{"formula": "oxygen vacancy near the a-Al₂O₃/β-Ga₂O₃(2̄01) interface", "case": "3.7 Å into the amorphous Al2O3 from interface 1, at a site bonded to 3 Al", "xc": "HSE06", "remark": "one site in one model; shallow levels aren't counted; a lower structure may be missing", "stable charge across the gap of β-Ga2O3 [e]": 2}